Simulation summary

Q: What does r²SCAN+rVV10 give for Ca-doped Sr4Ti3O10 (Ruddlesden-Popper phase, 1 Sr replaced per 2 formula units) (P1, zero stress) (remark: not checked against measurements)?
A: The average length of the bonds to strontium is 2.697 angstrom, the d_min of Sr bonds is 2.425 angstrom, the effective coordination number (ECN) of strontium is 10.3, the maximum Sr displacement from the ideal position is 0.05 angstrom, the average length of the bonds to calcium is 2.522 angstrom and the d_min of Ca bonds is 2.413 angstrom.